1. gas-phase dissociative ionization e⁻ + GeHMeCl → GeHMe⁺ + Cl + 2 e⁻: CCSD(T)//ωB97X-D3(BJ) (remark: not checked against measurements) thermochemical threshold energy at 0 K 11.50 eV
2. the gas-phase dissociative electron attachment e⁻ + Nb(OMe) → Nb + OCH3⁻: r²SCAN-D4//ωB97X-D3(BJ) (remark: not checked against measurements) thermochemical threshold energy at 0 K 2.69 eV